r2SCAN run on SnMn2Ti2 in No. 65 finished: average Bader volume of Ti = 12.5 Å³, average Bader volume of Mn = 16.8 Å³, average Bader volume of Sn = 27.7 Å³
r²SCAN+U run on Mg14NiVO16 in P4/mmm finished: average Bader volume of Mg = 4.5 Å³, average Bader volume of Ni = 8.7 Å³, average Bader volume of V = 9.3 Å³, average Bader volume of O = 13.7 Å³
r²SCAN+rVV10 run on AlBa3S5 in No. 140 finished: average Bader volume of Ba = 25.9 Å³, average Bader volume of Al = 4.9 Å³, average Bader volume of S = 31.8 Å³
r²SCAN+rVV10 run on Sn5AsTe4 in No. 139 finished: average Bader volume of Sn = 25.0 Å³, average Bader volume of As = 29.9 Å³, average Bader volume of Te = 36.1 Å³
r2SCAN run on SrB2O4 in No. 9 finished: average Bader volume of Sr = 17.2 Å³, average Bader volume of B = 1.4 Å³, average Bader volume of O = 14.4 Å³
r2SCAN run on FrTlSe2O8 in No. 148 finished: average Bader volume of Fr = 42.0 Å³, average Bader volume of Tl = 15.3 Å³, average Bader volume of Se = 8.6 Å³, average Bader volume of O = 17.0 Å³
r²SCAN+rVV10 run on NH4CN7 in No. 4 finished: average Bader volume of C = 5.1 Å³, average Bader volume of H = 2.7 Å³, average Bader volume of N = 13.5 Å³
r²SCAN+rVV10 run on C18H16CoN14O2 in P-1 finished: average Bader volume of Co = 9.0 Å³, average Bader volume of C = 8.9 Å³, average Bader volume of O = 17.6 Å³, average Bader volume of N = 15.2 Å³, average Bader volume of H = 4.6 Å³